Calculated properties

Q: What does DD-RSH-CAM give for As on Ba's site in rhombohedral BaTiO3 (R3m)?
A: The (3+/+) level relative to the valence band maximum is 1.20 eV and the (3+/+) level's depth below the conduction band minimum is 4.10 eV.